Crystal; Space group; Case; Method; Remark; Magnetic moment [μB/atom]
manganese copper germanide Mn3Cu4Ge2; P-62m; (10-10) face, 17.9 Å slab; r²SCAN+rVV10; -; 1.2
Fe-Cu compound FeCu8; I4/mmm; (110) face, 10.7 Å slab; HSE12; not the ground state; 0.4
manganese aluminum silicide MnAlSi; I4mm; (110) face, 8.5 Å slab; PBEsol; -; 0.3
Hf-Cr-Ru-Al compound HfCrRuAl; F-43m; (110) face, 11.0 Å slab; AM05; -; 0.7
yttrium iron germanide YFe2Ge2; I4/mmm; -; PBEsol; -; 0.2
cobalt chromium telluride CoCr2Te4; -; slab model of the (001) surface, around 12 Å in thickness, indices relative to the ordered structure's axes, outermost Te exchanged for Se; PBEsol; -; 1.0
Mn-Pd compound MnPd10; C2/m; (100) face, 13.4 Å slab; AM05; -; 0.5
MnRh3Pt; P21/m; (010) surface, 3.8 Å film; r2SCAN; "not the ground state; doubtful"; 0.3
Ta-Nb-Fe compound Ta4NbFe; C2/m; -; r2SCAN; -; 0.1
MnAsSe4; P-1; -; LDA; -; 0.4
Mn-Fe-Ga compound Mn2FeGa; -; slab model of the (110) surface, thickness: approx. 8 Å; r2SCAN; -; 2.2
cobalt silicide Co3Si; I4/mmm; -; PBEsol+SOC; -; 0.6
Fe-Bi compound FeBi2; I4/mcm; (101) face, 10.9 Å slab; WC; -; 0.8
Fe-Ni compound Fe5Ni; C2/m; (010) face, 10.9 Å slab; HSE06; not the ground state; 2.6
Mn-Rh-Co compound Mn4RhCo3; I4/mmm; (100) face, 10.1 Å slab; AM05; -; 2.2
In2VFCl4; P4/mmm; -; HSE06; -; 0.2
barium iron hydride BaFe2H6; P6/mmm; -; r2SCAN; -; 0.6
cesium manganese chloride Cs2MnCl6; Fm-3m; (110) face, 14.3 Å slab; WC; -; 0.3
lanthanum scandium titanium oxide La2ScTiO6; P21/c; (010) face, 5.7 Å slab; PBEsol; -; 0.1
trirutile-type Ta2NiO6; -; (001) face, 9.0 Å slab; r2SCAN; -; 0.2
Zr5RuCo4; P4/mmm; -; r2SCAN; -; 0.4
Sc-Co-Ag compound Sc5CoAg4; P4/mmm; -; PBEsol; -; 0.0
titanium vanadium carbide TiV2C2; -; slab model of the (11-20) surface, around 7 Å in thickness, indices relative to the ordered structure's axes, outermost Ti exchanged for Cr; r2SCAN; -; 0.4
UIrSn; P-62m; (10-10) surface, 6.3 Å film; PBEsol; -; 0.7